{"compound": "Mg2Al3GaO8", "space_group": "R-3m", "method": "DFT-LDA", "atomic volume [Å³ per atom]": 9.6}
{"compound": "La2SnY", "space_group": "P4/mmm", "system": "neutral missing yttrium atom, 32-atom cell", "method": "HISS", "mean density of states in a window of roughly ±0.4 eV centred on EF [states/eV per atom]": 0.971}
{"compound": "AsBaNb", "space_group": "P4/nmm", "system": "neutral barium self-interstitial, 48-atom cell, from the pure elements", "method": "r²SCAN+SOC", "E_form [eV]": 2.21}
{"compound": "Ni5Sn3", "space_group": "Cmmm", "method": "r2SCAN meta-GGA", "a-axis lattice constant [angstrom]": 6.666, "length of lattice vector b [angstrom]": 8.173, "cell parameter along the c axis [angstrom]": 4.133, "mass per unit volume [g/cm^3]": 9.582, "mean NN distance [angstrom]": 2.562, "average nearest-neighbor distance around Sn (CN = 12) [angstrom]": 2.761}
{"compound": "Co4Ge6Sr", "space_group": "I-42m", "method": "SG4", "mean density of states in a window of roughly ±0.4 eV centred on EF [states/eV per atom]": 0.434}
{"compound": "ReS6TaW", "system": "2D form", "method": "GGA-PBEsol", "E_vac − E_CBM [eV]": 4.36}
{"compound": "AuBiSr", "space_group": "P63/mmc", "system": "neutral missing gold atom, 24-atom cell, from the pure elements", "method": "GGA-PBEsol", "remark": "doubtful", "E_form [eV]": 0.56}
{"compound": "Ge3RuV12", "space_group": "Pmmm", "method": "v2-sregTM", "mean density of states in a window of roughly ±0.4 eV centred on EF [states/eV per atom]": 0.988}
{"compound": "Au4In5Sn3", "space_group": "I-42m", "method": "HSE06 hybrid DFT", "mean density of states in a window of roughly ±0.4 eV centred on EF [states/eV per atom]": 0.292}
{"compound": "AsCa2CdSb", "space_group": "Cmc21", "system": "aluminum on the cadmium site, 1 in 6", "method": "vdW-DF2", "remark": "doubtful", "substitution energy E_sub [eV]": 0.22}
{"compound": "(100)-oriented CoIr2Mo surface", "space_group": "I4/mmm", "system": "7.6 Å film", "method": "vdW-DF-cx", "remark": "doubtful", "work function [eV]": 4.72}
{"compound": "(11-20)-oriented InO3Si surface", "space_group": "P-31m", "system": "4.8 Å film", "method": "DFT-LDA", "E_vac − E_CBM [eV]": 5.05}
{"compound": "Ba2CuO7Si2", "space_group": "P-421m", "method": "r²SCAN+D4", "heat of formation [eV/atom]": -2.83}
{"compound": "MoV6", "space_group": "C2/m", "method": "DFT-LDA", "mean density of states in a window of roughly ±0.2 eV centred on EF [states/eV per atom]": 1.505}
{"compound": "Ge7Hf10", "space_group": "P-31m", "system": "neutral missing hafnium atom (site 3 of 3), 34-atom cell, Ge-rich", "method": "BEEF-vdW", "remark": "doubtful: it includes the strain energy of another functional's geometry", "E_form [eV]": 1.72}
{"compound": "Rb2AgBr3", "space_group": "Pnma", "method": "HSE06 hybrid DFT", "calculated maximum gap around the Fermi energy [eV]": 4.027, "calculated gap between the highest occupied and lowest unoccupied levels [eV]": 4.027}